DFT results

crystal & symmetry & system & functional & volume per atom [Å3/atom] \\
\hline
triclinic Zn$_{2}$Ge$_{2}$PAs$_{3}$ & P1 & -2% uniaxial strain along [100] & DFT (PBEsol) & 22 \\
rhombohedral LaNbP$_{2}$ & R$\bar{3}$m & - & r2SCAN-L & 21 \\